Nb2Pt2InAl in Pm by r2SCAN -> minimum niobium–platinum bond distance d_min 2.57 Å, minimum platinum–aluminum bond distance d_min 2.58 Å, minimum platinum–indium bond distance d_min 2.67 Å
La3YCu4 in P4/mmm by r2SCAN -> minimum yttrium–copper bond distance d_min 2.98 Å, minimum lanthanum–copper bond distance d_min 3.14 Å
tetragonal Fr4HfPo4 in #121 by r2SCAN+rVV10 -> minimum hafnium–polonium bond distance d_min 2.80 Å, minimum francium–polonium bond distance d_min 3.99 Å
monoclinic C9H11NO5 in #4 by r2SCAN+rVV10 -> minimum carbon–hydrogen bond distance d_min 1.09 Å, minimum carbon–oxygen bond distance d_min 1.21 Å, minimum carbon–nitrogen bond distance d_min 1.36 Å